Simulation summary

With r²SCAN+rVV10, we obtain for an unsupported 6-cation-layer HfO2 (010) slab cleaved from the monoclinic P21/c phase (with 2 NH3 taken up on each face per 26 Å² cell) (remark: the same calculation in HSE06 missed its lab check; sensitive to the arrangement of H; the k-mesh can miss a band edge) an average bulk-referenced IP of the two surfaces of 4.71 eV.
With one-shot HSE06 on r²SCAN+rVV10 orbitals and geometries, we obtain for a free-standing ZrO2 slab (parent phase: polar orthorhombic Pca21, orientation: (100), cation layers: 4) (polar axis c, bare) (remark: this method missed its lab check; it may have no barrier to the lower form; only metastable; the k-mesh can miss a band edge) an ionization energy from the bulk VBM at the surface with the higher vacuum level of 8.80 eV and an IP (bulk VBM, lower-vacuum-level side) of 8.45 eV.
Calculations on a free-standing (001) film of 3 cation layers cut from polar orthorhombic (Pca21) Hf0.5Zr0.5O2 (polar axis c, Hf and Zr in alternate planes, 1×2 cell, with 1 × (O²⁻ added on the positive face and O²⁻ taken off on the negative face) per 53 Å² cell, faces named by its polarization as cut) with one-shot HSE06 on r²SCAN+rVV10 orbitals and geometries (remark: not checked against measurements; the film left that phase as it relaxed, and what it became depends on the search; the k-mesh can miss a band edge) yield an ionisation potential at the positive polar surface of 8.61 eV, an E_vac − E_VBM at the negative polar surface of 8.17 eV, a depth of the conduction band minimum below the vacuum level of the positive polar face of 3.12 eV, an E_vac − E_CBM at the negative polar face of 2.68 eV and a theoretical bandgap (counting any surface states) of 5.5 eV.
Calculations on a free-standing (110) film of 10 cation layers cut from rock salt (Fm-3m) AlN (bare) with r²SCAN+rVV10 (remark: the same calculation in HSE06 missed its lab check; the k-mesh can miss a band edge) yield an average bulk-referenced IP of the two surfaces of 5.51 eV.
Calculations on free-standing TiO2 in the rutile structure (P42/mnm, (110) slab, thickness = 4 cation layers) (2×1 cell, with 2 HF taken up on each face per 38 Å² cell) with r²SCAN+rVV10 (remark: not checked against measurements; sensitive to the arrangement of H; the k-mesh can miss a band edge) yield a VBM depth below the mean vacuum level of the two faces of 7.37 eV, an electron affinity referenced to the mean vacuum level of the two surfaces of 4.98 eV and a theoretical bandgap (counting any surface states) of 2.4 eV.
Calculations on a free-standing (0001) film of 8 cation layers cut from layered hexagonal (P63/mmc) ZnO (indexed on a 3.4 × 3.4 × 4.4 Å cell, bare) with r²SCAN+rVV10 (remark: not checked against measurements; the k-mesh can miss a band edge) yield a VBM depth below the mean vacuum level of the two faces of 5.76 eV, an electron affinity referenced to the mean vacuum level of the two surfaces of 4.19 eV and a theoretical bandgap (counting any surface states) of 1.6 eV.